{"formula": "BiRu2AlO6", "sg": "R3", "xc": "r2SCAN", "density [g/cm³]": 7.840, "mean distance to the nearest neighbour [Å]": 1.986, "lattice constant a [Å]": 5.260, "lattice constant c [Å]": 14.16, "mean distance from the Ru site to its first shell of neighbours [Å]": 2.068}
{"formula": "Sc3B5As8", "sg": "Pm", "xc": "r2SCAN", "density [g/cm³]": 4.616, "mean distance to the nearest neighbour [Å]": 2.123, "lattice constant a [Å]": 9.020, "lattice constant b [Å]": 3.439, "lattice constant c [Å]": 9.150, "β of the conventional cell [°]": 92.48}
{"formula": "Ga3AlSb4", "sg": "P3m1", "xc": "PBE", "density [g/cm³]": 4.991, "mean distance to the nearest neighbour [Å]": 2.690, "lattice constant a [Å]": 4.386, "lattice constant c [Å]": 14.44, "mean distance from the Sb site to its 4 nearest neighbours [Å]": 2.693}
{"formula": "CdMgGa4O8", "sg": "F-43m", "case": "-2% biaxial strain in the (001) plane", "xc": "PBEsol", "density [g/cm³]": 5.940, "mean distance to the nearest neighbour [Å]": 1.993, "shortest distance from O to its first shell of neighbours [Å]": 1.974, "longest distance from O to its first shell of neighbours [Å]": 2.094, "strain normal to the (001) plane [%]": 2.674}
{"formula": "Fe3Pt5", "sg": "Pm", "xc": "PBEsol", "density [g/cm³]": 17.02, "mean distance to the nearest neighbour [Å]": 2.595, "lattice constant a [Å]": 4.665, "lattice constant b [Å]": 2.715, "lattice constant c [Å]": 8.971, "β of the conventional cell [°]": 100.9}
{"formula": "Mg2SSe", "sg": "P-4m2", "xc": "PBEsol", "density [g/cm³]": 2.729, "mean distance to the nearest neighbour [Å]": 2.487, "lattice constant a [Å]": 4.099, "lattice constant c [Å]": 5.782, "mean distance from the Mg site to its 4 nearest neighbours [Å]": 2.509}
{"formula": "MnInO3", "sg": "R3", "case": "at 4 GPa", "xc": "PBEsol", "density [g/cm³]": 6.632, "mean distance to the nearest neighbour [Å]": 1.958, "mean distance from the Mn site to its 6 nearest neighbours [Å]": 2.014}
{"formula": "NbSe2 (niobium diselenide)", "sg": "P6_3/mmc", "xc": "PBE+D3(BJ)", "density [g/cm³]": 6.523, "mean distance to the nearest neighbour [Å]": 2.595, "lattice constant a [Å]": 3.424, "lattice constant c [Å]": 12.58, "mean distance from the Nb site to its 6 nearest neighbours [Å]": 2.595, "expt.": "density 6.3 g/cm³ (2H), a = 3.442, c = 12.54 Å (2Ha-NbS2 type, 293 K)"}
{"formula": "CoNi", "sg": "Fd-3m", "xc": "PBEsol", "density [g/cm³]": 9.437, "mean distance to the nearest neighbour [Å]": 2.446, "lattice constant a [Å]": 6.919}
{"formula": "HfN (hafnium nitride)", "sg": "P6_3/mmc", "xc": "PBE", "density [g/cm³]": 13.05, "mean distance to the nearest neighbour [Å]": 2.310, "lattice constant a [Å]": 3.156, "mean distance from the Hf site to its 6 nearest neighbours [Å]": 2.310, "expt.": "HfN (cubic, Fm-3m): density 13.84 g/cm³ (theoretical)"}
{"formula": "perovskite SrVO3", "case": "spins alternating (111) planes", "xc": "PBE", "density [g/cm³]": 5.371, "mean distance to the nearest neighbour [Å]": 2.092}
{"formula": "CsCuO", "sg": "I4/mmm", "xc": "r2SCAN", "density [g/cm³]": 4.780, "mean distance to the nearest neighbour [Å]": 2.224, "lattice constant a [Å]": 9.756, "lattice constant c [Å]": 6.203, "mean distance from the Cs site to its 4 nearest neighbours [Å]": 3.069}
{"formula": "SiC", "sg": "Ama2", "xc": "PBEsol", "density [g/cm³]": 3.007, "mean distance to the nearest neighbour [Å]": 1.715, "lattice constant a [Å]": 2.903, "lattice constant b [Å]": 9.027, "lattice constant c [Å]": 6.761, "mean distance from the C site to its 4 nearest neighbours [Å]": 1.815, "expt.": "SiC (phase not stated): density 3.17 g/cm³ (293 K)"}
{"formula": "AlB2-type HfB2", "sg": "P6/mmm", "xc": "PBE", "density [g/cm³]": 11.14, "mean distance to the nearest neighbour [Å]": 2.049, "lattice constant a [Å]": 3.143, "lattice constant c [Å]": 3.487, "mean distance from the Hf site to its 12 nearest neighbours [Å]": 2.516, "expt.": "density 11.2 g/cm³ (AlB2 type, X-ray density), a = 3.141, c = 3.47 Å (ZrB2 type, hexagonal, X-ray diffraction)"}
{"formula": "Ta2NbAsO10", "sg": "Amm2", "xc": "PBE", "density [g/cm³]": 4.999, "mean distance to the nearest neighbour [Å]": 1.822, "lattice constant a [Å]": 7.023, "lattice constant b [Å]": 7.034, "lattice constant c [Å]": 9.276, "mean distance from the As site to its 3 nearest neighbours [Å]": 1.725}
{"formula": "cubic perovskite SrNbO3", "sg": "Pm-3m", "case": "+1% uniaxial strain along [001]", "xc": "PBEsol", "density [g/cm³]": 5.841, "mean distance to the nearest neighbour [Å]": 2.173, "shortest distance from Nb to its first shell of neighbours [Å]": 2.002, "longest distance from Nb to its first shell of neighbours [Å]": 2.026, "mean transverse strain [%]": -0.225}
{"formula": "ZrTa5N6", "sg": "C2/m", "xc": "PBEsol", "density [g/cm³]": 13.98, "mean distance to the nearest neighbour [Å]": 2.181, "lattice constant a [Å]": 9.845, "lattice constant b [Å]": 4.397, "lattice constant c [Å]": 6.248, "β of the conventional cell [°]": 108.5}
{"formula": "GaB5N4As2", "sg": "Amm2", "xc": "PBE+D3(BJ)", "density [g/cm³]": 3.645, "mean distance to the nearest neighbour [Å]": 1.576, "lattice constant a [Å]": 6.745, "lattice constant b [Å]": 2.870, "lattice constant c [Å]": 15.52, "mean distance from the As site to its 3 nearest neighbours [Å]": 1.908}
{"formula": "Mg4Hg3O7", "sg": "R-3m", "xc": "r2SCAN", "density [g/cm³]": 8.453, "mean distance to the nearest neighbour [Å]": 2.226, "lattice constant a [Å]": 3.115, "lattice constant c [Å]": 56.86, "mean distance from the Hg site to its 6 nearest neighbours [Å]": 2.403}
{"formula": "AlIn2N3", "sg": "Cmcm", "xc": "rev-vdW-DF2", "density [g/cm³]": 6.158, "mean distance to the nearest neighbour [Å]": 2.008, "lattice constant a [Å]": 3.563, "lattice constant b [Å]": 18.77, "lattice constant c [Å]": 4.816, "mean distance from the In site to its 3 nearest neighbours [Å]": 2.137}
{"formula": "Re2S3Se", "sg": "P-3m1", "xc": "PBE+D3(BJ)", "density [g/cm³]": 8.746, "mean distance to the nearest neighbour [Å]": 2.417, "lattice constant a [Å]": 3.126, "lattice constant c [Å]": 24.57, "mean distance from the Re site to its 6 nearest neighbours [Å]": 2.438}
{"formula": "PbVS3", "sg": "P6_3/mmc", "xc": "PBE", "density [g/cm³]": 5.705, "mean distance to the nearest neighbour [Å]": 2.550, "lattice constant a [Å]": 6.583, "lattice constant c [Å]": 5.495, "mean distance from the Pb site to its 12 nearest neighbours [Å]": 3.309}
{"formula": "HfVTi2O8", "sg": "P422", "xc": "PBE", "density [g/cm³]": 6.247, "mean distance to the nearest neighbour [Å]": 1.924, "lattice constant a [Å]": 4.989, "lattice constant c [Å]": 4.840, "mean distance from the V site to its 8 nearest neighbours [Å]": 2.112}
{"formula": "PbSi2C2Sn", "sg": "P3m1", "xc": "PBEsol", "density [g/cm³]": 6.478, "mean distance to the nearest neighbour [Å]": 2.098, "lattice constant a [Å]": 3.246, "lattice constant c [Å]": 11.40, "mean distance from the Pb site to its 3 nearest neighbours [Å]": 3.172}
{"formula": "B1 cesium fluoride", "case": "+4.5% biaxial strain in the (001) plane", "xc": "PBEsol", "density [g/cm³]": 4.465, "mean distance to the nearest neighbour [Å]": 2.913, "shortest distance from F to its first shell of neighbours [Å]": 2.913, "longest distance from F to its first shell of neighbours [Å]": 3.114, "strain normal to the (001) plane [%]": -2.204, "expt.": "unstrained CsF (B1, Fm-3m): density 4.5 g/cm³"}
{"formula": "Cu3Au-type AuAg3", "xc": "PBEsol", "density [g/cm³]": 12.95, "mean distance to the nearest neighbour [Å]": 2.868, "lattice constant a [Å]": 4.057, "mean distance from the Ag site to its 12 nearest neighbours [Å]": 2.868}
{"formula": "Ir4GeSi", "sg": "R-3m", "xc": "PBEsol", "density [g/cm³]": 15.95, "mean distance to the nearest neighbour [Å]": 2.425, "lattice constant a [Å]": 3.993, "lattice constant c [Å]": 19.67, "mean distance from the Ir site to its 10 nearest neighbours [Å]": 2.678}
{"formula": "Hf2SeSH4", "sg": "P4/mmm", "xc": "PBE", "density [g/cm³]": 5.042, "mean distance to the nearest neighbour [Å]": 2.105, "lattice constant a [Å]": 3.975, "lattice constant c [Å]": 19.68, "mean distance from the H site to its 2 nearest neighbours [Å]": 1.987}
{"formula": "RbLiTa2O6", "sg": "Amm2", "xc": "PBE", "density [g/cm³]": 6.969, "mean distance to the nearest neighbour [Å]": 2.022, "lattice constant a [Å]": 7.974, "lattice constant b [Å]": 5.677, "lattice constant c [Å]": 5.793, "mean distance from the Rb site to its 7 nearest neighbours [Å]": 2.847}
{"formula": "HfZr2GeO8", "sg": "Pm", "xc": "PBEsol", "density [g/cm³]": 4.011, "mean distance to the nearest neighbour [Å]": 1.907, "lattice constant a [Å]": 6.322, "lattice constant b [Å]": 3.928, "lattice constant c [Å]": 9.362, "β of the conventional cell [°]": 90.13}
{"formula": "In2CeAs2", "sg": "P-3m1", "xc": "PBE", "density [g/cm³]": 6.419, "mean distance to the nearest neighbour [Å]": 2.871, "lattice constant a [Å]": 4.893, "mean distance from the In site to its 7 nearest neighbours [Å]": 3.145}
{"formula": "ScPb2SbO6", "sg": "Fm-3m", "xc": "PBE", "density [g/cm³]": 8.247, "mean distance to the nearest neighbour [Å]": 2.182, "lattice constant a [Å]": 8.170, "mean distance from the Sb site to its 6 nearest neighbours [Å]": 1.992, "expt.": "a = 8.105 Å (double perovskite)"}